crystal; space group; theory; remark; energy of mixing from CsSr2O6I and CsCa2O6I in the R3 structure [meV/atom]
Ca1 Cs1 I1 O6 Sr1; R3; HSEsol; doubtful: it includes the strain energy of another functional's geometry; -10.38